Calculated properties

TlAg2RuCl8 (P2/m) / hybrid DFT (HSE06) / calculated E_g (direct): 1.18 eV
Cs3Pm2SmTe6 (C2/m) / r2SCAN+rVV10 / splitting of the top two valence bands: 0.00 eV
Ba2InRhO6 (Fm-3m) / DFT (r2SCAN) / number of electrons in occupied 4d states per Rh atom: 6.7 / mean energy of the filled rhodium 4d states measured from the Fermi level: -4.34 eV / number of electrons in occupied 2p states per O atom: 5.1 / mean energy of the filled oxygen 2p states measured from the Fermi level: -2.80 eV
Zn2InSn2 (P4/mbm) / DFT (r2SCAN) / imaginary part of the interband dielectric function at 3 eV: 6.3 / imaginary part of the interband dielectric function at 5 eV: 1.3
Ba3SrPu2O9 (C2/m) / hybrid DFT (HSE06) / calculated E_g (direct): 2.64 eV
CoNb2O6 (C2/m) / r2SCAN+U / n-type DOS effective mass: 2.4 m_0 / effective density of states in the conduction band at 300 K: 9.4e+19 per cm³ / energy of the next same-spin conduction band above the lowest conduction band: 0.23 eV / m_h*: 19 m_0 / density-of-states mass m_d* for holes: 14 m_0 / N_v at 300 K: 1.2e+21 per cm³
Zr2AuAl (Pmmm) / DFT (r2SCAN) / unscreened Drude plasma frequency ħω_p: 5.19 eV / smallest principal Drude plasma energy ħω_p: 3.49 eV / lowest plasmon frequency: 15.05 eV / plasmonic figure of merit −ε′/ε″ at 633 nm: 0.10 / fraction of incident sunlight absorbed by an opaque specimen: 41 % / luminous transmittance T_lum for a 10 nm thin film: 28 %
Y5Rh4Pt (P4/mmm) / DFT (r2SCAN) / ε_1 at 633 nm: -4.9 / imaginary part of the dielectric function at 633 nm: 9.4
AlZrSbO6 (P4_2nm) / DFT (r2SCAN) / electron effective mass m*: 0.97 m_0
KLuO2 (R-3m) / DFT (r2SCAN) / nearest-neighbour bond length d(Lu–O): 2.26 angstrom / nearest-neighbour bond length d(K–O): 2.76 angstrom
CeIrSn (P-62m) / DFT (r2SCAN) (remark: metallic, and in good metals electrons carry most of the heat) / B/G: 2.34 / v_l: 4.14 km s⁻¹ / shear wave velocity: 2.16 km s⁻¹ / mean acoustic wave velocity: 2.41 km s⁻¹ / Debye temp.: 257 K / theoretical minimum κ_L: 0.60 W m-1 K-1
IrPtGe2 (Pmc2_1) / DFT (r2SCAN) / volume: 15.9 Å³ per atom